Crystal	Space group	Case	Functional	Density of electronic states g(E) within roughly 0.2 eV on either side of the Fermi level [states/eV per atom]
InGaAsSb	#99	(110) surface, 16.1 Å thin film	DFT (PBEsol)	0.287